DFT results

Crystal	Symmetry	Case	Method	Remark	Formation energy [eV per atom]
Cu4Ge2Se3S3	Pmm2	1 + 1 superlattice	DFT (LDA)	doubtful: it includes the strain energy of another functional's geometry	-0.3